Computed values

SiO2/4H-SiC(11-20) stack, Si vacancy (charge -1; spin moment 1 μB; 2.2 Å into the 4H-SiC from the interface; nearest its centre are C at 0.5 Å, C at 1.6 Å and C at 1.7 Å) in a stack | PBEsol on HSE06 geometries (remark: atoms' shifts narrowly missed their lab check; one small model of the interface; includes a wider rearrangement of the stack; atoms move off their sites) | initial-state C 1s BE with the defect minus that without it, for one atom 0.5 Å from the defect center: 2.01 eV | initial-state C 1s BE with the defect minus that without it, for one atom 1.6 Å from the defect center: 0.24 eV | initial-state C 1s core-level shift (CLS) in binding energy due to the defect for a single atom at 1.7 Å from its centre (lower in value of 2 inequivalent sites there): 0.44 eV | defect-induced initial-state C 1s binding-energy shift for one atom 1.7 Å from the defect center (higher-valued of 2 site types at that distance): 0.60 eV | initial-state O 1s BE with the defect minus that without it, for one atom 2.2 Å from the defect center: -0.61 eV | initial-state Si 2p core-level shift (CLS) in binding energy due to the defect for a single atom at 2.9 Å from its centre (lower in value of 2 inequivalent sites there): -0.61 eV